DFT results

unsupported 8-cation-layer ZrO₂ (1̄01) slab cleaved from the monoclinic P21/c phase, 35 Å² surface cell, 5 H₂O added to each of the top and bottom faces | r2SCAN+rVV10 (remark: not checked against measurements) | surface stress fxx (x along the 5.23 Å cell edge, tensile > 0): -0.03 N/m | in-plane surface stress normal to the 5.23 Å lattice vector (positive = tensile): 1.83 N/m